hexagonal GeSb4Te7 (space group P-3m1), -0.75% uniaxial strain along [11-20]
functional: B1WC
remark: doubtful
calculated band gap: 0.79 eV
expt.: GeSb4Te7 (amorphous): optical gap 0.5 eV (film, optical transmission)

CsRbSn2O3 (space group No. 166)
functional: DD-r²SCANH
calculated band gap: 2.53 eV